1. Si2I5 (space group P-1): HSE06 calculated bandgap energy 2.59 eV